DFT results

tetragonal TiAu<sub>2</sub>Sn [P4/mmm, tetragonal], neutral Ti vacancy, 32-atom cell, from the pure elements
functional: PBEsol
defect formation energy: 1.23 eV

tetragonal Ta<sub>3</sub>Au<sub>2</sub>(0 0 1) surface [I4/mmm, tetragonal], 22.8 Å film
functional: r2SCAN+SOC
work function: 4.98 eV

trigonal W<sub>2</sub>SeTe<sub>3</sub> [P-3m1, trigonal], P on the Se site, 1 in 8
functional: DD-r2SCANH
remark: doubtful
net spin moment of the cell: 0.500 μB
largest spin moment on one atom: 0.101 μB

Ca2Pt4AuSn3 [C222], Zn substituting for Sn (5-fold site), 1 in 9
functional: PBEsol
density of states within about 0.4 eV of the Fermi level: 0.410 states/eV per atom